DFT results

compound  symmetry  case  functional  remark  result
MgTiPd14  P4/mmm  neutral O interstitial, simulation box of 32 atoms  DFT (PBEsol)  -  density of states within about 0.4 eV of the Fermi level 1.071 states/eV per atom
CuCr5Se8  I-4m2  Co-for-Cr substitution (4-fold site), 1/10 substitution  HISS  -  density of states within about 0.4 eV of the Fermi level 0.172 states/eV per atom; spin polarisation near the Fermi level 70.44 %; net spin moment of the cell 29 μB; largest spin moment on one atom 3.533 μB
Ti5Nb3C4  Cm  -  r2SCAN meta-GGA  -  density of states within about 0.4 eV of the Fermi level 0.606 states/eV per atom
Hf3C2Sn  P63/mmc  Al substituting for Sn, 1 in 6  HISS  -  density of states within about 0.4 eV of the Fermi level 0.203 states/eV per atom
Y2Pt3AuAl4  P-4m2  Ni-for-Pt substitution (4-fold site), 1/12 substitution  HSE06 hybrid DFT  -  density of states within about 0.4 eV of the Fermi level 0.488 states/eV per atom
ordered ScSe0.2S0.8  R-3m  Te-for-Se substitution, 1/4 substitution  BLYP  -  density of states within about 0.4 eV of the Fermi level 0.572 states/eV per atom
Ga12Al4AsN13P2  Pm  short dopant–dopant distance  TM  -  density of states within about 0.4 eV of the Fermi level 0.047 states/eV per atom
SnGe2Si4  P1  Sb-for-Ge substitution (site 3 of 4), 1/8 substitution  HSE06 hybrid DFT  -  density of states within about 0.4 eV of the Fermi level 0.181 states/eV per atom
Pt3GaO8  R-3m  Hg-for-Ga substitution, 1/4 substitution  DFT-LDA  -  density of states within about 0.4 eV of the Fermi level 0.551 states/eV per atom
Ga4AlN4P  Imm2  neutral vacancy on the P sublattice, simulation box of 50 atoms  MS-PBEl  -  density of states within about 0.4 eV of the Fermi level 0.104 states/eV per atom
Ta3Ge2  P4/mbm  -  DFT (PBEsol)  -  density of states within about 0.4 eV of the Fermi level 0.505 states/eV per atom
ordered ScP0.5As0.5  R-3m  neutral vacancy on the As sublattice, simulation box of 28 atoms  DFT (PBEsol)  -  density of states within about 0.4 eV of the Fermi level 0.272 states/eV per atom
Sr2Pd4PAs3  P-4m2  neutral antisite Pd on the As sublattice (4-fold site), simulation box of 40 atoms  DFT (PBEsol)  -  density of states within about 0.4 eV of the Fermi level 0.529 states/eV per atom
FeNi5W2  I4/mmm  -  DFT (PBEsol)  -  density of states within about 0.4 eV of the Fermi level 1.147 states/eV per atom; shear modulus (Hill average) 94.24 GPa; Young's modulus (Hill average) 254.0 GPa; Poisson's ratio (Hill average) 0.347; longitudinal speed of sound in a polycrystal 5.587 km/s; transverse speed of sound in a polycrystal 2.701 km/s
Rh2Cu5NiPd4  I4mm  -  DFT (PBEsol)  -  density of states within about 0.4 eV of the Fermi level 1.081 states/eV per atom; spin polarisation near the Fermi level -6.76 %; largest spin moment on one atom 0.631 μB; energy of mixing from RhNi3Pd2 and RhCu3Pd2 in the P4/mmm structure -9.199 meV/atom
Co3NiSe8  C2/m  -  HSE06 hybrid DFT  -  density of states within about 0.4 eV of the Fermi level 0.323 states/eV per atom
Ba5Bi2P  P-1  neutral Ba vacancy (13-fold site), 32-atom cell  r2SCAN+SOC  -  density of states within about 0.4 eV of the Fermi level 0.384 states/eV per atom
B2 RhAl  Pm-3m  Re substituting for Rh, 1 in 16  HSE06 hybrid DFT  -  density of states within about 0.4 eV of the Fermi level 0.125 states/eV per atom
Pd7InBi2Te2  I4/mmm  neutral Pd vacancy (10-fold site), 24-atom cell  r2SCAN+SOC  -  density of states within about 0.4 eV of the Fermi level 0.430 states/eV per atom
Ca4MgSn3  C2/c  neutral N interstitial, 32-atom cell  DFT-LDA  -  density of states within about 0.4 eV of the Fermi level 0.546 states/eV per atom
Nb5GaSb2  C2/c  Cd substituting for Ga, 1 in 4  HSE06 hybrid DFT  -  density of states within about 0.4 eV of the Fermi level 0.386 states/eV per atom
MnP-type WP  -  -  TM  -  density of states within about 0.4 eV of the Fermi level 0.447 states/eV per atom
Nb2W2S5Se3  Pm  Sb-for-Se substitution (site 1 of 3), 1/6 substitution  r2SCAN+D3(BJ)  -  density of states within about 0.4 eV of the Fermi level 0.468 states/eV per atom
A15 Nb3Pt  Pm-3n  Al substituting for Nb, 1 in 24  DFT (PBEsol)  -  density of states within about 0.4 eV of the Fermi level 0.989 states/eV per atom
D022 VAl3  I4/mmm  Co substituting for V, 1 in 9  MS-PBEl  -  density of states within about 0.4 eV of the Fermi level 0.285 states/eV per atom
Co5Pd3  I4/mmm  Ni substituting for Co (next to 8 Co and 4 Pd), 1 in 20  DFT-LDA  -  density of states within about 0.4 eV of the Fermi level 1.235 states/eV per atom; spin polarisation near the Fermi level -64.31 %; net spin moment of the cell 37.45 μB; largest spin moment on one atom 1.757 μB
Au4In3Sn3  P3m1  -  HSE06 hybrid DFT  -  density of states within about 0.4 eV of the Fermi level 0.288 states/eV per atom
NbIr  Pmma  Ga substituting for Ir (site 1 of 2), 1 in 12  AM05  doubtful: the average over energy may be far from the value at the Fermi level itself, and can even change the other way  density of states within about 0.4 eV of the Fermi level 0.815 states/eV per atom
Pt5PdSe12  C2/m  neutral vacancy on the Pt sublattice (site 2 of 3), simulation box of 36 atoms  rVV10  -  density of states within about 0.4 eV of the Fermi level 0.306 states/eV per atom
Cu3AgIn4Te8  R3m  -  DFT (PBEsol)  -  density of states within about 0.4 eV of the Fermi level 0.162 states/eV per atom; energy of mixing from CuInTe2 and AgInTe2 in the R3m structure 0.488 meV/atom
CaAg8Zn4  C2/m  -  DFT-LDA  -  density of states within about 0.4 eV of the Fermi level 0.341 states/eV per atom
Sc5AsSe5  C2/m  -  r2SCAN+D3(BJ)-ATM+SOC  -  density of states within about 0.4 eV of the Fermi level 0.335 states/eV per atom